Simulation summary

Task: estimate the r2SCAN+rVV10 result for GaCl3 adsorbed on Cl-terminated Si(100)-(2×1) with one Cl per dimer atom (coverage 0.85 per nm², intact).
Answer: shortest Ga(adsorbate)-Cl(surface) bond length 2.80 Å and largest change in Ga–Cl bond distance upon adsorption 0.016 Å